crystal & space group & system & functional & magnetization M [Bohr magnetons per atom] & observed \\
\hline
ReMoS₄ & P-6m2 & - & rev-vdW-DF2 & 0.05 & - \\
tetragonal rutile VO₂ & - & - & rMGGAC & 0.33 & - \\
MnCaBaO₄ & I4mm & under uniaxial strain of +1.5% in the [001] direction, other dimensions fixed & r²SCANh & 0.00 & - \\
IrCo3 & Imm2 & +1.6% biaxial strain in the (001) plane, other dimensions held & PBEsol & 1.30 & - \\
HoCsSe2 & R-3m & - & r²SCAN+SOC & 0.99 & - \\
FeSc₂BaO₆ & R-3 & +2.25% [0001]/[1-100] shear strain & LDA & 0.20 & - \\
MnPtSi2 & P21 & spins ferromagnetic & vdW-DF-cx & 0.26 & - \\
MnTlFrF₅ & Pmmm & - & r2SCAN & 0.00 & - \\
Pt₂Fe₃ & I4/mmm & - & r²SCAN+rVV10 & 1.88 & - \\
AlFe₃Ge₂ & P6/mmm & - & rMS-RPBEl & 0.77 & - \\
GaHgMn₂ & P4/mmm & constrained to the Mn₂ZnGa lattice & r2SCAN & 1.50 & - \\
Sr2IrO4 & P4/mmm & - & LDA & 0.00 & Sr2IrO4 (I41/acd): saturation moment per atom = 0.0071 μB (polycrystal, 5 K, weak ferromagnet, value at 70 kOe, magnetometry) \\
FeCsF₆ & R-3m & - & r2SCAN & 0.38 & - \\
CdMn2O4 & Imma & - & MS1 & 0.29 & - \\
CuRuF₆ & P-31c & - & r²SCAN+D3(BJ) & 0.38 & - \\
CoCa₃O & Pm-3m & 120° spiral magnetic order & r2SCAN & 0.00 & - \\